Simulation summary

| compound | case | theory | remark | result |
|---|---|---|---|---|
| aqueous Mo-O scission with H2PO4⁻ as the etching species (MoO2(OH)-OMoO2OH cluster for MoO3) | 3 added explicit waters, c(etchant) = 1 mol/L, via initial addition of the new group to the metal | ωB97M-V/SMD//B3LYP-D4 | this method missed its lab check; includes the metal's uptake of water; the metal may hold too few waters; forms with a further bridge, which can be much lower, were left out | ΔEel(INT1, bond intact, new non-aqua ligand on the metal) vs. separated reactants -110.3 kJ/mol; electronic energy of the second transition state (hydrogen transfer) with respect to the isolated reactants -73.4 kJ/mol; ΔEel of INT2 vs. separated reactants (scissile bond intact, new non-aqua ligand on the metal) -101.1 kJ/mol; ΔE(TS3, Mo–O cleavage) relative to isolated reactants -78.5 kJ/mol |
| aqueous cleavage of the Si-As bond of SiF3-AsH2 (a cluster model of arsenic-doped silicon) by F⁻ | 3 additional explicit water molecules, 1 M etchant, associative mechanism | ωB97M-V/SMD//B3LYP-D4 | this method missed its lab check | electronic energy of the first intermediate (adduct) relative to the separated reactants -90.0 kJ/mol; relative electronic energy of TS2 (Si–O bond forming, separated reactants = 0) -72.6 kJ/mol; INT2 (adduct) electronic energy relative to infinitely separated reactants -87.8 kJ/mol; apparent electronic barrier of the third transition state from the separated reactants, Si-As breaks and 2 H transfers -43.7 kJ/mol; ΔE_elec of the product complex vs. separated reactants -163.9 kJ/mol |
| the aqueous cleavage of the Ta-N bond of TaO(OH)2-NHTaO(OH)2 (a cluster model of the oxidised surface of a nitride of Ta) by H3PO4 | 3 further explicit waters, etchant at 1 mol/L, a path on which the metal first binds the new group | ωB97M-V/SMD//B3LYP-D4 | this method missed its lab check; includes the metal's uptake of water; the metal may hold too few waters; forms with a further bridge, which can be much lower, were left out | ΔEel(INT1, bond intact, new non-aqua ligand on the metal) vs. separated reactants -232.0 kJ/mol; relative electronic energy of TS2 (Ta–O bond forming, separated reactants = 0) -209.0 kJ/mol; ΔEel of INT2 vs. separated reactants (scissile bond intact, new non-aqua ligand on the metal) -242.5 kJ/mol; ΔE_elec of the product complex vs. separated reactants -272.4 kJ/mol |